Computed values

## Nb6W5Ni in Immm
SevenNet-0 (machine-learned potential) results
formation energy: -0.1 eV/atom

## tetragonal Pb4SSe2Te in #99
DFT (PBEsol) results
theoretical smallest direct gap: 0.338 eV

## cubic BiAgSrBa in #216
PET-OMAD-S (machine-learned potential) results
lowest optical phonon at the zone centre (negative if imaginary): 50.22 cm⁻¹

## C11H7AuIN in P-1, at 2 GPa
r²SCAN+D3(BJ) results
remark: without LO-TO splitting
highest zone-center phonon: 3222 cm-1

## V2SSe3 in Pmn21, +3% biaxial strain in the (001) plane
PBEsol+DMFT results
largest lasting moment of a d shell in the paramagnet: 0.908 μB
largest instantaneous moment of a d shell: 1.973 μB
mass enhancement of the quasiparticles: 1.883

## cubic PdFeNb6 in #200
r2SCAN meta-GGA results
Poisson's ratio (Hill average): 0.319
longitudinal speed of sound in a polycrystal: 5.936 km/s
transverse speed of sound in a polycrystal: 3.062 km/s
elastic Debye temperature: 399.2 K

## orthorhombic GaSeCl in #59
HSE06+D3 results
onset of strong absorption (10 per μm): 3.231 eV
reflectance at 589 nm: 19.95 %
refractive index at 589 nm: 2.614
extinction coefficient at 589 nm: 0.043
refractive index at 193 nm: 2.327
extinction coefficient at 193 nm: 1.458

## rhombohedral Sn2Sc3N4 in #166
DFT (PBEsol) results
volume: 16 Å³/atom